{"compound": "Hf5NbC6", "space_group": "P3112", "system": "(2-1-14) surface", "method": "RPBE", "adsorption energy of H by RPBE [eV]": -0.20}
{"compound": "trigonal Pd15B2 (0001) surface", "space_group": "P3", "system": "slab: large", "method": "RPBE", "adsorption energy of H by RPBE [eV]": -0.49, "adsorption energy of O by RPBE [eV]": 1.17, "adsorption energy of H less that of O by RPBE [eV]": -1.66}